At the HSE06 level, a film, in (110) orientation, of Ir$_{2}$WTi$_{3}$ (thickness ≈ 9 Å, indexed as {110} in the underlying cubic cell, Co substituted for the outermost Ir) shows a calculated band gap of 0.00 eV.

At the r²SCAN+D3(BJ)-ATM level, the (11-20) surface plane of Sc$_{2}$MgN (P6$_{3}$/mmc, No. 194) (6.4 Å thick film) (remark: doubtful: it includes the strain energy of another functional's geometry) shows a surface energy of 1.52 J/m².

At the HSE06 level, a Sn substitutional on Bi ($\mathrm{Sn_{Bi}}$) in Bi$_{2}$FeZr$_{6}$ (P31m, No. 157) (1 of 6 replaced) (remark: doubtful: a reported test of magnetic order or of stability may not show what is said of it) shows a substitution energy of -0.54 eV.

According to WC, the (100) surface plane of perovskite SnCdO$_{3}$ (11.2 Å thick film) has an electron affinity of 5.49 eV.

At the PBEsol+DMFT level, a Li substitutional on Ti ($\mathrm{Li_{Ti}}$) in gamma′-Co$_{3}$Ti (1 of 8 replaced) shows a largest lasting moment of a d shell in the paramagnet of 0.494 μB and a largest instantaneous moment of a d shell of 1.620 μB.

According to PBEsol, the (110) surface plane of AgSr$_{2}$ (C2/m, No. 12) (12.0 Å thick film) has a density of states within about 0.2 eV of the Fermi level of 0.802 states/eV per atom.

According to PBEsol, GaAlCu$_{3}$Y$_{2}$ (Cm, No. 8) has a formation energy of -0.39 eV per atom.

According to HSE06, the (100) surface plane of ordered In$_{0.5}$Al$_{0.5}$S (I4/mcm, No. 140) (11.7 Å thick film) has a calculated smallest direct gap of 0.611 eV.